| crystal | symmetry | system | method | remark | result |
|---|---|---|---|---|---|
| Ti8AlS9 | Cc | middle pair | GFN1-xTB (tight binding) | doubtful: it includes the strain energy of another functional's geometry | pair interaction energy E_int (negative values indicate attraction) 0.942 eV |
| InCdTiCl6 | P312 | (11-20) surface, 6.6 Å film | hybrid DFT (HSE06) | - | surface energy σ 0.1 J/m2 |
| CaGa3Pd2 | P6/mmm | Y dopant on a Ca site, 1 in 6 | PET-MAD-S 1.6 (machine-learned potential) | - | substitution energy -0.5 eV |
| Cd3MgSSeTe4Zn2 | Cm | - | hybrid DFT (HSE06) | - | calculated band-gap energy 1.7 eV |
| AlGaSTe2 | Cc | - | hybrid DFT (HSE06) | - | calculated band-gap energy 2.7 eV |
| NbNi3 | R-3m | - | DFT (PBEsol) | - | wavenumber of the lowest-lying optical phonon at the Brillouin zone centre (negative if imaginary) 111.3 cm^-1 |
| CuGe2SrZn | P4/nmm | - | r²SCAN+SOC | - | mean atomic volume 19 Å^3/atom |
| Ga2In2SSe2Te | Pm | - | rev-vdW-DF2 | - | harmonic average of the effective mass of holes over crystal directions 0.154 m₀; VRH shear modulus G 14.53 GPa; isotropic Young's modulus in the Voigt–Reuss–Hill (VRH) scheme 36.57 GPa; max. Γ phonon freq. (computed cell) 282.8 cm^-1; In4TeSe2S–Ga4TeSe2S mixing energy (Pm endmembers as reference) 19.46 meV atom⁻¹; Poisson's ratio from the Hill-averaged bulk and shear moduli 0.258 |
| In8PAs7 | Pmm2 | C substituting for As (site 5 of 5), 1 in 14 | PET-OMat-S (machine-learned potential) | - | substitution energy 3.1 eV |
| HfNi2Si2 | P4/nmm | neutral Ni monovacancy (5-fold site), 40-atom cell, from the pure elements | hybrid DFT (HSE06) | doubtful: it includes the strain energy of another functional's geometry | defect formation enthalpy ΔHf 2.2 eV |
| CoCu3 | C2/m | (010)-oriented surface, 3.7 Å film | WC | - | N(E) within ~0.2 eV of EF 0.894 states/eV per atom; spin polarization around the Fermi energy -64.19 %; max. atomic spin moment ms 1.901 Bohr magnetons |
| MoTa5 | C2/m | Hf dopant on a Ta site (site 3 of 3), 1 in 20 | DFT (PBEsol) | - | N(E) within ~0.4 eV of EF 1.104 states/eV per atom |